DFT results

We ran HSE06 on r2SCAN geometries on the metal atom (of those within 4 Å) whose 1s level changes most at an O vacancy (charge +2) in amorphous In-Zn-O with In:Zn = 1:3 (remark: such values missed their lab check; a learned potential made the glass; some sites include a lasting rearrangement of the glass) and found that its average magnitude of C_Q(⁶⁷Zn) over 15 such Zn sites is 38.1 MHz, its minimum absolute nuclear quadrupole coupling constant C_Q of zinc-67 among 15 sites where that atom is zinc is 15.1 MHz, its unsigned ⁶⁷Zn QCC (C_Q), max. over 15 Zn sites is 57.7 MHz, its SD (1σ) of abs(C_Q) for ⁶⁷Zn over 15 Zn sites is 16.6 MHz, its size of the quadrupole coupling C_Q of ⁶⁷Zn (mean over the 7 sites where it's bonded to 3 O) is 54.3 MHz and its size of the quadrupole coupling C_Q of ⁶⁷Zn (mean over the 8 sites where it's bonded to 4 O) is 23.9 MHz. When a metal with a share of the trapped electrons at an O vacancy holding one H (charge -1; with two electrons trapped on metals) in amorphous InGaZnO4 of low density (5.24 g/cm³) is calculated with LAK on r2SCAN geometries (remark: such values missed their lab check; a learned potential made the glass; some sites may ionize in a larger cell; most sites are probably less stable than at charge +1), the average magnitude of C_Q(⁶⁷Zn) over 8 such Zn sites is 22.9 MHz, the minimum absolute nuclear quadrupole coupling constant C_Q of zinc-67 among 8 sites where that atom is zinc is 9.1 MHz, the unsigned ⁶⁷Zn QCC (C_Q), max. over 8 Zn sites is 47.0 MHz, the SD (1σ) of abs(C_Q) for ⁶⁷Zn over 8 Zn sites is 13.1 MHz, the mean abs(C_Q) of ⁷¹Ga for 7 sites with Ga as that atom is 23.0 MHz and the smallest magnitude of the ⁷¹Ga quadrupole coupling constant C_Q over 7 sites where the metal is Ga is 8.6 MHz.